| crystal | system | theory | remark | ⁴³Ca Fermi-contact hyperfine constant [MHz] | anisotropic ⁴³Ca hyperfine constant b (A∥ = a + 2b) [MHz] |
|---|---|---|---|---|---|
| hexagonal gallium(III) nitride | Al_Ga–Ca_Ga complex, charge +1, spin 1, about C1 symmetry, nucleus: Ca with 4 N at 2.19 to 2.27 Å, part of the defect, 2.27 Å from the atom with the most spin | PBEsol on HSE06 geometries | the isotropic part lacks core polarization | 3.81 | 1.88 |
| corundum (aluminum oxide) | Ca_Al–F_O complex, charge -1, spin 1/2, about C1 symmetry, nucleus: Ca with 5 O at 2.08 to 2.36 Å and 1 F at 2.09 Å, part of the defect, 3.23 Å from the atom with the most spin | r2SCAN on HSE06 geometries | this charge is never the stable one; the isotropic part lacks core polarization | -44.5 | -3.82 |
| wurtzite aluminum nitride | Ca_Al–Zn_Al complex, charge +1, spin 3/2, about Cs symmetry, nucleus: Ca with 5 N at 2.19 to 2.74 Å, part of the defect, 2.22 Å from the atom with the most spin | r2SCAN on HSE06 geometries | a state with opposed spins is lower; the ground state is unsure; the isotropic part lacks core polarization | -11.5 | 2.49 |